Calculated properties

Compound  Space group  Case  Theory  Remark  Result
amorphous phase of In-Ga-Zn-O with 2:1:3 cation stoichiometry  -  O atom (neighbours Zn at 1.94 Å (which has 4 O), Zn at 1.98 Å (4 O), Zn at 1.98 Å (4 O), Zn at 2.07 Å (4 O); 2.52 Å from the defect) at interstitial H (charge 0; as H on metal; nearest metals Zn at 1.7 Å, Zn at 1.8 Å, Zn at 2.1 Å, Zn at 3.5 Å and Ga at 3.5 Å)  HSE06 on r²SCAN geometries  a learned potential made the glass; the structure isn't a minimum in HSE06; this form is never the stable one in HSE06  A_iso(¹⁷O) -10.4 MHz; principal ¹⁷O hyperfine coupling constant of smallest magnitude 15.7 MHz; oxygen-17 principal hyperfine parameter A of intermediate magnitude 16.0 MHz; principal ¹⁷O hyperfine coupling constant of largest magnitude -62.9 MHz
GaMe adsorbed on bare Cu(111)  -  molecular adsorption, coverage 1.14 nm⁻²  RPBE  -  shortest interfacial Ga-Cu bond, adsorbate Ga to substrate Cu 2.46 Å
acac adsorbed on Rh(111)  -  acac: acetylacetonate  rev-vdW-DF2  -  adsorbate net charge from Bader charge analysis -0.73 e; adsorbate-induced work function change, one adsorbate per 1.01 nm² -0.69 eV; highest harmonic wavenumber of the adsorbate 3033 cm⁻¹
the gas-phase reaction WBr4 + H2 → WHBr3 + HBr  -  -  ωB97M-V  -  magnitude of the imaginary frequency at the transition state 556 cm⁻¹; d‡(H···H), breaking bond 1.136 Å; d_TS(W-Br), breaking bond 2.743 Å; r‡(Br···H), forming 1.654 Å; r‡(W···H), forming 1.744 Å
formation of the SiCl₂(NSi₂H₆)⁺/Cl⁻ ion pair in electron collisions with free SiCl₃(NSi₂H₆) molecules  -  -  r²SCAN-D4//ωB97X-D3(BJ)  not checked against measurements  E_th (thermochemical, 0 K) 8.08 eV
lutetium-doped wurtzite GaN (8.33% of cation sites)  -  (0001) thin film under -3% biaxial strain, one quasirandom Ga₄₄Lu₄N₄₈ supercell  GGA-PBEsol  not checked against measurements  static dielectric constant perpendicular to c at fixed strain 9.76; ε_zz (static, z ∥ c) at constant strain 11.17
abstraction AlH(CH₃)₂(g) + Cl(g) → Al(CH₃)₂(g) + HCl(g)  -  -  PBE0-D3(BJ) on a saddle from the learned potential OrbMol-v2  not checked against measurements; DFT didn't confirm this saddle  TS electronic energy relative to isolated reactants (doublet surface) -109.6 kJ mol⁻¹
beta-gallium sesquioxide  -  Os at the Ga position (Os_Ga), global-minimum configuration found for each charge state  DD-r²SCAN  not checked against measurements  defect relaxation volume in charge state +1 at E_F = E_VBM 3.5 Å3; relaxation volume at charge +1, Fermi level at the bottom of the conduction band 10.7 Å3
one Ne atom on free-standing pristine monolayer 1T-HfS2  -  at the transition state for passing through  HSE06-D3(BJ) on r²SCAN+rVV10 geometries  bonds of the sheet break open  calculated Γ–Γ electronic gap with 48 membrane atoms per supercell 2.23 eV
ALD surface step Al(CH₃CH(CH₂)CH₃)F₂* → AlF₂* + CH₃CH(CH₂)CH₃* on the Al/Ni-terminated NiAl(110) slab  -  -  optB88-vdW//rev-vdW-DF2  this method puts whole depositions too far uphill  reaction energy with each species adsorbed separately 0.78 eV
LaAuSb₂  P4/nmm  crystal structure from r2SCAN  GGA-PBEsol  without dispersion, so weakly bound layers or chains may lie too far apart  Fermi velocity averaged over the Fermi surface 9.46 ×10⁵ m/s
gas-phase dissociative ionization e⁻ + HfMe(NMe2)2 → Hf(NMe2)2 + CH3⁺ + 2 e⁻  -  -  r²SCAN-D4//ωB97X-D3(BJ)  not checked against measurements  E_th (thermochemical, 0 K) 13.33 eV
a free-standing (011) film of 8 cation layers cut from polar orthorhombic (Pca21) ZrO2  -  polar axis c, with 2 × (F⁻ added on the positive face and O replaced by F on the negative face) per 38 Å² cell  r²SCAN+rVV10  not checked against measurements; it may have no barrier to the lower form; only metastable  mean QTAIM charge of the cations in cation plane 1 from the surface at the positive end of the polarization 2.65 e; mean QTAIM charge of the cations in cation plane 2 from the surface at the positive end of the polarization 2.68 e; mean QTAIM charge of the cations in cation plane 3 from the surface at the positive end of the polarization 2.67 e; mean QTAIM charge of the cations in cation plane 4 from the surface at the positive end of the polarization 2.68 e; mean QTAIM charge of the cations in cation plane 5 from the surface at the positive end of the polarization 2.68 e; mean QTAIM charge of the cations in cation plane 6 from the surface at the positive end of the polarization 2.67 e
Ti substituting for Si at the coincidence interface of C54 TiSi2(001) with Ru(0001)  -  one antisite atom per 0.79 nm², matched at 1:3 surface cells, rotated by 29.9°, Ru strained by 2% and 1.4%, with a the shortest axis and c the longest  GGA-PBEsol  not checked against measurements; an idealized interface, with no sites tried inside the Ru  impurity segregation energy at the most favourable site with respect to a substitutional lattice site in bulk TiSi₂ (negative = exothermic) -0.77 eV
atomic H adsorbed on GaN(0001), with three F for every four top Ga atoms  -  adsorbate surface density 0.95 × 10¹⁸ m⁻²  r²SCAN+rVV10  distant slab atoms move, so it may depend on the cell's size; the slab has an unscreened polarization field; a bond of the surface opens  Q_Bader(adsorbate), net 0.40 e; adsorption-induced vacuum level shift -0.78 eV; absolute Hirshfeld spin moment of the adsorbate 0.02 Bohr magnetons
free-standing ML h-BN containing the O_B–H adatom complex  -  -  dielectric-dependent range-separated hybrid r²SCAN  the same atoms are lower as another defect; such values missed their lab check  E(0/+1) - E_VBM 0.82 eV; ε(+1/0) − E_vac -7.03 eV; E(−1/0) - E_VBM 5.22 eV; ε(0/-1) − E_vac -2.63 eV
amorphous phase of In-Ga-Zn-O with 1:2:1 cation stoichiometry  -  O atom (bonded to 2 Ga and 2 Zn; 2.49 Å from the defect) at an O vacancy holding one H (charge -1; as H on metal; the missing O was bonded to 1 In, 1 Ga and 1 Zn; nearest metals Ga at 1.7 Å, In at 2.1 Å, Zn at 2.5 Å, Ga at 2.9 Å and Ga at 3.1 Å)  r²SCAN  not checked against measurements; a learned potential made the glass; it may ionize in a larger cell; metals trap two of the electrons, and in HSE06 such forms are almost never as stable as charge +1; without the cell's charged background, about 0.2 eV higher per unit of positive charge; with the core hole its sign may differ  initial-state ΔBE(O 1s) vs. the O mean in the defect-free film -0.14 eV; initial-state contribution to the O 1s binding energy shift, referenced to the same atom with no defect present 0.22 eV
AlHMe2 adsorbed on amorphous HfO2 with 6.7 OH per nm²  -  molecular adsorption, coverage 0.84 nm⁻²  r²SCAN+rVV10  not checked against measurements; one small patch, and a learned potential made the glass; counts from the monomer, though the vapour can be largely dimers  adsorption energy, negative when adsorption is favourable -2.17 eV
hcp Ru(0001) with one adsorbed Ru atom per cell  -  101 Å² surface cell  PBEsol + Boltzmann transport  the same calculation in r2SCAN missed its lab check  diffuse scattering fraction 1 - p (0 for specular scattering) 0.509; slope of film resistivity versus inverse thickness per surface, thick-film limit 3.66 μΩ cm nm; σ_d (diffuse scattering, per defect) 48.1 Å²; increase in ρt over the clean surface, normalized to 1 defect per nm² 3.46 μΩ cm nm
bixbyite yttrium sesquioxide  -  Al interstitial (Alᵢ)  HSE  a lower state may be missing; this method missed its lab check on levels  spectral width of the emission at T = 300 K (h⁺ capture, initial q = +2) 0.65 eV
hydroxylated α-Al₂O₃(0001) surface with 15.3 bridging OH groups per nm²  -  band of the O-H stretch of weakly hydrogen-bonded OH bonded to two Al and Mo (one mode per cell) at the reacting site after the step O-H* + O-MoF5* → (O)2MoF4* + HF (earlier: MoF6 binds at O-H and loses F as HF), 1.4 nm² surface cell  GGA-PBEsol  the product may have lower forms  average length of the stretching bonds 0.976 Å
electron-induced loss of a singly charged fluorine cation from gas-phase TiF₄(OH₂) leaving neutral TiF₃(OH₂) and 2 free electrons  -  -  PBE0-D3(BJ)//ωB97X-D3(BJ)  not checked against measurements  E_th (thermochemical, 0 K) 22.78 eV
the reaction CHNH2* → NH2* + CH* on Al/Rh-terminated RhAl(110)  -  -  harmonic transition-state theory on rev-vdW-DF2  this method missed its lab check on barriers  log10 of the forward rate constant in s⁻¹ at 200 °C 3.3; log10 of the forward rate constant in s⁻¹ at 300 °C 4.9; log10 of the forward rate constant in s⁻¹ at 400 °C 6.1; log10 of the reverse reaction rate per site in s⁻¹ at unit coverages and 300 °C 5.7
amorphous phase of In-Ga-Zn-O with 4:2:3 cation stoichiometry  -  O atom (of a hydroxyl; neighbours Zn at 2.00 Å (which has 4 O), In at 2.13 Å (6 O), In at 2.22 Å (6 O); H at 1.026 Å; 1.03 Å from the defect) at interstitial H (charge +1; as a hydroxyl; nearest metals Zn at 2.2 Å, Zn at 2.6 Å, In at 2.6 Å, In at 2.7 Å and In at 2.8 Å), 1 eV smearing, energy calibration from the experimental ZnO peak position  r²SCAN with a full core hole  not checked against measurements; a learned potential made the glass  oxygen K-shell absorption cross-section σ at the spectrum's only peak 1.32 Mb